complex of one sulfur vacancy and 2 fluorine atoms near the interface of amorphous HfO₂ on single-layer MoS₂, 1.5 Å from interface 1, on the MoS₂ monolayer side by TASK (remark: one site in one model; the same calculation in HSE06 missed its lab check) => trap level Et(0/-1) measured from EV of the MoS₂ monolayer 1.51 eV
antipolar orthorhombic Pbca HfO₂ with cation fractions of 9.38% lanthanum and 9.38% vanadium, unstressed, disorder represented by a single Hf₂₆La₃V₃O₆₄ quasirandom cell by r²SCAN (remark: not checked against measurements) => minimum pseudocubic lattice parameter 5.047 Å, median of the three pseudocubic lattice parameters 5.106 Å, longest pseudocubic lattice constant 5.264 Å
cubic Ni₃Si (space group No. 221), aluminum diffusing by the vacancy mechanism, substitutional on the Ni site, paired with a Ni vacancy, chemical potentials limited by the elemental phases or spontaneous vacancy formation, competing compounds neglected by RPBE on r2SCAN geometries (remark: the same calculation in r2SCAN missed its lab check; an upper bound; diffusion in real samples may be far faster) => diffusion activation energy at the equilibrium vacancy concentration under Ni-rich conditions 2.21 eV, diffusion activation energy at the equilibrium vacancy concentration under Si-rich conditions 1.65 eV
decomposition of chemisorbed or physisorbed Hf(NH₃)F₂ to surface-bound Hf(NH₃)F and F on Hf/N-terminated HfN(100) by optB88-vdW//rev-vdW-DF2 (remark: this method puts whole depositions too far uphill) => ΔrE for separately adsorbed species 0.92 eV